When an ordered alloy with In on 1 of 16 Ge sites in Ge (Fd-3m) (neutral Ge15In cell of symmetry F-43m, in shear on (111) along [11-2], other stresses relaxed) is calculated with HSE06 on r2SCAN geometries (remark: on a coarse k-mesh that may miss the band edges), the band gap at the r2SCAN peak stress (highest occupied to lowest unoccupied level, zero if the solute adds carriers) is 0.00 eV.
When (10-10) cleavage of hexagonal Si (P6<sub>3</sub>/mmc) (hexagonal-diamond structure, d = 2.21 Å between the planes either side of the cut) is calculated with r2SCAN (remark: on a k-mesh that may miss the band edges), the calculated band gap at large rigid separation is 0.00 eV.